DFT results

La4Ir3Ga (Pmm2) | r²SCAN | lattice constant a: 4.058 Å | lattice constant b: 4.434 Å | lattice constant c: 11.08 Å
Rh3Ga (Pm-3m) | LDA | lowest optical phonon at the zone centre (negative if imaginary): 146.0 cm⁻¹